Task: estimate the WC result for a film, in (100) orientation, of lead cadmium telluride Pb4CdTe5 (slab thickness ca. 8 Å, Miller indices {322} in the underlying cubic lattice, S substitution at the outermost Te positions).
Answer: ionization potential (IP) 4.5 eV

Task: estimate the BEEF-vdW result for Hg_{Al} (next to 8 Al and 4 Ti) in Ti-Ag-Al compound Ti2AgAl5 [P4/mmm] (1 out of 20).
Answer: DOS near E_F (about ±0.4 eV) 0.426 states/eV per atom

Task: estimate the GGA-PBEsol result for ScInCrWO8 [P3m1].
Answer: computed VBM–CBM gap 1.8 eV

Task: estimate the HSE result for a neutral Mg vacancy (site 2 of 2) in Mg2ScSbO6 [R3] (40-atom cell, from the pure elements) (remark: doubtful: it includes the strain energy of another functional's geometry).
Answer: defect formation enthalpy ΔH_f 10.2 eV

Task: estimate the GGA-PBEsol result for the Ti-Ir-Cu compound Ti6IrCu [Pm-3].
Answer: DOS near E_F (about ±0.4 eV) 1.301 states/eV per atom

Q: What does PET-OMat-S (machine-learned potential) give for V_{Zn}⁰ (site 2 of 3) in ordered Mg0.375Cd0.25Zn0.375O [Cm] (32-site supercell, all Δμ = 0 relative to the elemental phases)?
A: The defect formation enthalpy ΔH_f is 5.2 eV.

Task: estimate the DFT-LDA result for CsRb3Ba4As2Sb2 [I4mm] (remark: doubtful: it includes the strain energy of another functional's geometry).
Answer: mixing enthalpy with respect to P4mm Cs2Ba2AsSb and P4mm Rb2Ba2AsSb 0.220 meV atom⁻¹

Q: What does GGA-PBEsol give for a neutral Al-on-Ni antisite in NiAl5 [I4/mcm] (48-atom cell)?
A: The DOS near E_F (about ±0.4 eV) is 0.298 states/eV per atom.

Task: estimate the MACE-MPA-0 (machine-learned potential) result for the (11-20) surface of strontium platinum arsenide SrPtAs [P-6m2] (8.5-Å-thick slab).
Answer: surface energy per unit area 0.9 J/m²

Q: What does TM give for Ta_{Ru}⁰ (next to 2 Ta and 6 Ti) in Ti-Ta-Ru compound Ti5TaRu6 [Immm] (24-site supercell) (remark: doubtful: the average over energy may be far from the value at the Fermi level itself, and can even change the other way)?
A: The DOS near E_F (about ±0.4 eV) is 0.370 states/eV per atom.

Q: What does HISS give for Br_{Se} in 1T-VSe2 (1 out of 18)?
A: The M_tot per cell is 11.86 μB and the largest atomic spin magnetic moment is 1.810 μB.

Q: What does vdW-DF3-opt2 give for an isolated sheet of InSiS3?
A: The E_vac − E_CBM is 4.7 eV.

Task: estimate the GGA-PBEsol result for a film, in (11-20) orientation, of La-Hg compound LaHg2 (about 8 Å thick, with cadmium in place of the outermost mercury).
Answer: workfunction 3.7 eV

Q: What does r2SCAN+rVV10 give for Ta10Ge5Si [I422]?
A: The DOS near E_F (about ±0.4 eV) is 0.365 states/eV per atom.

Task: estimate the PET-OMAD-S (machine-learned potential) result for GaB4P4Sb [I-4].
Answer: K_0 131 GPa

Q: What does HSE give for S substituting for Se (site 2 of 3) in Pb6Se5Te [Pmmm] (1 in 20)?
A: The substitutional energy is 0.2 eV.